{"compound": "Si dangling bond plus H, back-bonded to two Si and one O, near the interface of a Hf0.5Zr0.5O2/SiO2 stack on Si(001)", "system": "0.6 Å into the Si from interface 1, the upper (001) face of Si against SiO2", "method": "r2SCAN", "remark": "one site in one model; a lower structure may be missing; the same calculation in HSE06 missed its lab check", "energy released on trapping interstitial hydrogen from 6.5 Å inside the silicon (positive if bound, Fermi energy at the silicon valence band top) [eV]": 2.11, "H binding energy referenced to an interstitial site 6.5 Å inside the Si (Fermi level at the center of the Si bandgap, positive if favorable) [eV]": 2.61, "hydrogen binding energy relative to its interstitial position 6.5 Å into the silicon (Fermi energy at the conduction-band minimum of Si, positive if favourable) [eV]": 2.56}